magnesium zirconium telluride (MgZrTe$_3$) in C2/m by r²SCAN+rVV10 → ΔE$_f$ -0.87 eV per atom
iron cobalt beryllium silicide (Fe$_3$CoBe$_{16}$Si$_4$) in P-43m by r²SCAN → modulus of rigidity (G) 166 GPa, Young's modulus 380 GPa
manganese indium gallium arsenide (Mn$_3$InGaAs$_4$) in P3m1 by r²SCAN+rVV10 → atomic volume 19.5 Å³ per atom
ordered Mg$_{0.5}$Zn$_{0.5}$MoN$_2$ in R3m by r²SCAN → D$_{calc}$ 6.95 g/cm3, ΔE vs. competing phases 25 meV atom⁻¹, cohesive energy E$_c$ 4.93 eV per atom
hafnium iron silicide (HfFe$_4$Si$_2$) in Pnnm, element: Fe by r²SCAN, contact part → contact contribution to the magnetic hyperfine field at the Fe site 7.8 T
FeMoO4 in I41md, transition: Néel by HSE06 fit to orders → HSE06 Weiss constant from a fit to ordered spin states -546 K
Mn$_2$FeGa intermetallic in P4/mmm by r²SCAN → D$_{calc}$ 7.35 g/cm3, ΔE vs. competing phases 35 meV atom⁻¹, cohesive energy E$_c$ 3.61 eV per atom, total density of states (TDOS) at E$_F$ 0.58 per eV per atom
Mg5Mo2O8 in I4/mmm by r²SCAN+U → D$_{calc}$ 4.71 g/cm3, ΔE vs. competing phases 124 meV atom⁻¹
HfTa$_2$Sn$_3$ intermetallic in P6/mmm by r²SCAN → total magnetic moment per atom 0.00 μ_B/atom
Nb$_2$Mn$_3$Be intermetallic in R-3m, (10-11)-oriented surface, no spin by PBEsol → E$_{surf}$ 3.18 J m⁻²
Fe1 N6 P3 in P-62c by r²SCAN+rVV10 → max. atomic moment 3.25 μ_B, spontaneous magnetization 0.38 T, absolute DOS spin polarization at E$_F$ 35 %, E(lowest non-FM order) − E(FM) 11 meV per magnetic atom
lithium manganese dioxide in P2$_1$/c by r²SCANh → computed minimum vertical gap between the valence and conduction bands 2.62 eV, D$_{calc}$ 4.41 g/cm3; vs lab value: LiMnO2 (orthorhombic, Pmmn): density = 4.2 g/cm³
ScZr8Co9Ni3Sn9 in P31m by r²SCAN → modulus of rigidity (G) 75 GPa, Young's modulus 189 GPa
MnTiTe2 in Pc by r²SCAN+rVV10 → total magnetic moment per atom 0.00 μ_B/atom
P2 Rh3 Sc3 Si1 in P-62m by r²SCAN → modulus of rigidity (G) 81 GPa, Young's modulus 209 GPa
iron palladium arsenide (FePd$_5$As) in P4/mmm by r²SCAN → compression modulus 172 GPa
N4 O1 Sr8 in F-43m by HSE06 → computed minimum vertical gap between the valence and conduction bands 1.03 eV
bismuth manganese rhodium selenide (BiMnRhSe$_4$) in P2$_1$/c by r²SCAN+rVV10 → max. atomic moment 4.24 μ_B, spontaneous magnetization 0.00 T, E(lowest non-FM order) − E(FM) -30 meV per magnetic atom
Mn$_2$Fe$_2$Co intermetallic in R-3m by r²SCAN → total magnetic moment per atom 2.89 μ_B/atom
platinum carbide (Pt$_3$C) in C2/m by r²SCAN → atomic volume 13.7 Å³ per atom
Mn2SnGe in P21/m by r²SCAN (remark: the magnetic order is undecided) → max. atomic moment 3.72 μ_B, spontaneous magnetization 1.03 T, absolute DOS spin polarization at E$_F$ 24 %, E(lowest non-FM order) − E(FM) 0.0 meV per magnetic atom
manganese iridium boride (Mn$_{22}$IrB$_6$) in Fm-3m by r²SCAN → max. atomic moment 3.63 μ_B, spontaneous magnetization 0.26 T, absolute DOS spin polarization at E$_F$ 57 %
PdTa2O7 in P21/c by r²SCAN+rVV10 → ΔE$_f$ -2.33 eV per atom
Bi1 O1 S2 Y1 in P4/nmm by vdW-DF3-opt2 → computed bandgap 0.75 eV